compound; symmetry; system; theory; mean relative phonon linewidth at room temperature (BTE, machine-learning potential) [%]; fractional contribution of the wave-like channel to κ_ph at room temperature from the BTE using a machine-learning potential (MLP) [%]; proportion of heat-carrying phonon scattering due to 4-phonon interactions at room temperature (Peierls-Boltzmann equation, machine-learning force field) [%]; phonon mean free path at 50% cumulative lattice thermal conductivity at room temperature (BTE, machine-learning potential) [nm]
Cs2Cd5Sb4; Cmcm; temperature: 300; Boltzmann equation in PET-MAD, on a structure that the potential relaxed and DFT didn't; 6.10; 27.24; 18.6; 18.5